DFT results

crystal & space group & system & functional & remark & result \\
\hline
*RhCl(CO)2 + *AlCl2 → *Rh(CO)2 + *AlCl3 on the mixed Al/Rh-terminated RhAl(110) surface & - & - & RPBE//rev-vdW-DF2 & close to its periodic image, so may depend on the cell's size; the saddle is only one stage's, and another may be higher; DFT didn't follow the whole path & activation energy relative to the separately adsorbed reactants 0.07 eV \\
gas-phase OsF5 fragmenting into OsF4 and atomic fluorine & - & - & r2SCAN-D4//ωB97X-D3(BJ) & not checked against measurements; a ground state's spin is unsure & bond strength (BDE, 0 K) 3.50 eV \\
reaction 1/2 [RhCl3]2(g) + 3/2 HCHO(g) → Rh(s) + 3/2 CO(g) + 3 HCl(g) & - & - & optB88-vdW//rev-vdW-DF2 & this method missed its lab check, putting depositions too far uphill & electronic reaction energy ΔE_r -0.94 eV; reaction free energy at 200 °C with each gas at 1 bar -2.70 eV; reaction free energy at 300 °C with each gas at 1 bar -3.02 eV; reaction free energy at 400 °C with each gas at 1 bar -3.33 eV \\
silicon carbide & P63mc, hexagonal & substitutional Zr on the Si site at the (4,4) quadruple Shockley stacking fault on the (0001) plane, 4H structure, Zhdanov indices listed towards the silicon face, 0 charge state, its cubic site in the unfaulted crystal taken as zero & HSE06 on r2SCAN geometries (VASP) & not checked against measurements & E_site (hexagonal stacking, 0.9 Å from the fault midplane toward the anion face) 0.241 eV; relative energy of the site with local cubic stacking 1.6 Å from the fault midplane on the cation-face side 0.012 eV \\
amorphous InGaZnO4 (a-InGaZnO4) & - & O atom (bonded to 1 In, 1 Ga and 2 Zn at 1.86 to 2.23 Å), quenched structure 5, no defects & r2SCAN with semicore states & such values missed their lab check; a learned potential made the glass & ¹⁷O quadrupolar coupling constant C_Q -1.91 MHz \\
S adatom on Pt(111) & - & - & RPBE & the same calculation in r2SCAN+rVV10 missed its lab check on barriers & ΔE_hop, easy direction 0.691 eV \\
HCHO on the hydroxylated (001) facet of anatase-phase TiO2 carrying 4.7 terminal OH groups per nm² & - & molecular adsorption, coverage 0.78 nm⁻² & r2SCAN+rVV10 & not checked against measurements; the real surface's reconstruction is left out; at best metastable, as a reacted form is lower in r2SCAN+rVV10 & adsorption energy (negative if bound) -0.59 eV \\
ordered Hf0.5Zr0.5O2 & Pc, monoclinic & Sb_Hf, polar orthorhombic phase, Hf and Zr in alternate (001) planes, charge -2, spin 1/2, about C1 symmetry, nucleus: Zr with 7 O at 2.08 to 2.29 Å, 3.33 Å from the atom with the most spin & HSE06 & hardly checked against measurements for such a metal; this charge is never the stable one; a lower, rearranged state exists; much of the isotropic part may be the PAW potential's error; the isotropic part is numerically unsure by about 3 MHz; the orbital term is left out, and may be large; the isotropic part lacks core polarization & zirconium-91 principal hyperfine coupling (smallest in magnitude) 22.9 MHz; ⁹¹Zr hyperfine interaction tensor eigenvalue of second-largest magnitude 45.7 MHz; A(⁹¹Zr) principal value (largest in magnitude) 53.6 MHz \\
atomic H adsorbed on Ru(0001) precovered with 2.5 chd per nm² & - & 1.59 nm² cell, chd: 1,3-cyclohexadiene & rev-vdW-DF2 & this method missed its lab check on clean surfaces; the clean surface's cell may differ in width & change in adsorbate binding energy from the clean surface (positive = weakened, negative = strengthened) 0.12 eV \\
adsorbate-free Ir(111) & - & Cl atom (bonded to B) of intact adsorbed BCl3, at a coverage of 0.98/nm² & RPBE ΔSCF on r2SCAN+rVV10 geometries & not checked against measurements; at best metastable, as a reacted form is lower & Cl 2p3/2 XPS chemical shift referenced to Cl bonded to B in the free BCl3 molecule after addition of the adsorbate-free surface's work function -2.87 eV \\
the aqueous equilibrium [Co(H2O)6]²⁺ + CN⁻ ⇌ [Co(CN)(H2O)5]⁺ + H2O & - & ligand, in any protonation state: cyanide & r2SCAN-D4/SMD//B3LYP-D4 with no outer waters & the same calculation in ωB97M-V/SMD missed its lab check; the method's mean absolute error on like measurements is 8.8 log units & log10 K_assoc at T = 25 °C 11.8 \\
amorphous In-Ga-Zn oxide (In:Ga:Zn = 4:1:1) & - & O atom (bonded to 1 In, 1 Ga and 2 Zn; 3.25 Å from the defect) at interstitial H (charge +1; as a hydroxyl; nearest metals In at 2.3 Å, In at 2.6 Å, Zn at 2.6 Å, In at 2.6 Å and In at 2.8 Å) & r2SCAN & not checked against measurements; a learned potential made the glass; without the cell's charged background, about 0.2 eV higher per unit of positive charge; with the core hole its sign may differ & initial-state O 1s core-level binding energy shift relative to the O average in the defect-free film 0.37 eV; ΔE_B(O 1s, initial state) with respect to the same site in the defect-free cell 0.08 eV \\
amorphous HfO2 with 6.7×10¹⁴ OH/cm² & - & reaction [C4H9O3P]H* + Hf(MeCp)2Me(OMe) → [C4H9O3P]Hf(MeCp)2(OMe)* + CH4 (Hf(MeCp)2Me(OMe) = methoxo(methyl)bis(methylcyclopentadienyl)hafnium) at a full inhibitor layer of butylphosphonic acid (bound by BuPO3H2 + OH* → PC4H10O3* + H2O; 3.3 per nm²), less one molecule per cell,, lateral cell area 1.19 nm², under 10 Pa of gas & transition-state theory on ωB97M-V//r2SCAN+rVV10 & not checked against measurements; an unconfirmed saddle; one patch of a glass that a learned potential made; with estimated vibrations & Arrhenius activation energy E_a with the adsorbed state as initial state, T = 250 °C 1.12 eV; base-10 logarithm of the unimolecular rate constant from the adsorbed state in s⁻¹ at 250 °C 2.6; common logarithm of the rate coefficient for the reverse process (per second) at 250 °C -7.0; log10 of the reaction probability per surface collision at 250 °C -4.2 \\
polar o-Hf0.5Zr0.5O2 with 9.38% of the cations replaced by Zn and 4.69% of the O sites left vacant as compensation & - & zero pressure, one Zr15Hf14Zn3O61 SQS & r2SCAN+rVV10 & - & cell volume normalised by the number of cation sites 33.29 Å³; mean polar displacement of the anions from their fluorite sites 0.243 angstrom \\
the aqueous cleavage of the Si-N bond of Si(CH2SiH3)(OH)2-NHSiH3 (a cluster model of SiCN) by H3PO4 & - & 3 further explicit waters, etchant at 1 mol/L, associative path & r2SCAN-D4/SMD//B3LYP-D4 & this method missed its lab check; the change with temperature is unreliable; ωB97M-V's Si-N barriers are far below those from measured etch rates & log10 of the pseudo-first-order Eyring rate constant per bond in s⁻¹ at 80 °C and 1 mol/L etchant 5.8; log10 of the pseudo-first-order Eyring rate constant per bond in s⁻¹ at 160 °C and 1 mol/L etchant 5.0 \\
Σ3(55-7)/(-1-13)[1-10] asymmetric tilt GB in diamond cubic Ge & - & - & HSE06 & not checked against measurements; a lower structure may exist; may not be converged; may depend on the cell's size & work of separation 1.86 J/m2 \\